Simulation summary

Q: What does LAK ΔSCF on r2SCAN geometries give for the O atom (of those within 4 Å) whose 1s level changes most at an O vacancy holding one H (charge +1) in amorphous In-Ga oxide (In:Ga = 3:1) (remark: not checked against measurements; a learned potential made the glass; without the cell's charged background, about 0.2 eV higher per unit of positive charge; some sites aren't minima in HSE06; some sites include a lasting rearrangement of the glass)?
A: The core-level O 1s binding-energy shift (relative to its element's mean in the defect-free film, mean over the 7 sites where it's bonded to 4 In) is 0.08 eV.

Q: What does r2SCAN ΔSCF give for an O atom (of a hydroxyl; neighbours In at 2.10 Å (which has 5 O), In at 2.20 Å (6 O); H at 1.008 Å; 1.01 Å from the defect) at interstitial H (charge +1; as a hydroxyl; nearest metals Zn at 2.5 Å, In at 2.6 Å, In at 2.7 Å, Zn at 2.9 Å and In at 3.1 Å) in amorphous indium gallium zinc oxide with an atomic ratio of In:Ga:Zn = 2:1:2 (remark: a learned potential made the glass; without the cell's charged background, about 0.2 eV higher per unit of positive charge)?
A: The core-level O 1s binding-energy shift (relative to its element's mean in the defect-free film) is 0.98 eV.

Task: estimate the r2SCAN ΔSCF result for La at the Al position neighboring Si at the Al position (La_Al–Si_Al) in alpha-Al2O3 in R-3c (charge +1, atom: O with 1 Si at 1.84 Å, 2 Al at 1.85 to 1.92 Å and 1 La at 2.52 Å, 1.8 Å from the defect) (remark: such values missed their lab check).
Answer: core-level O 1s binding-energy shift (relative to the perfect crystal) 0.30 eV, initial-state part of the O 1s shift (relative to the perfect crystal) 0.51 eV and final-state (screening) part of the O 1s shift (relative to the perfect crystal) -0.21 eV

Task: estimate the r2SCAN ΔSCF on HSE06 geometries result for an O atom (bonded to 1 Zn at 2.02 Å, 1 Ga at 2.13 Å and 2 In at 2.14 to 2.25 Å; 5.0 Å from the defect's centre; 2.4 Å into the amorphous InGa3Zn2O8 from the interface) at an O vacancy (charge 0; 2.0 Å into the amorphous HfO2 from the interface) in a stack of bilayer of a-HfO2 on top of a-InGa3Zn2O8 (remark: atoms' shifts narrowly missed their lab check; one small model of the interface; this charge may be bound only by the small cell).
Answer: core-level O 1s binding-energy shift (relative to the mean line inside the amorphous InGa3Zn2O8 without the defect) -0.84 eV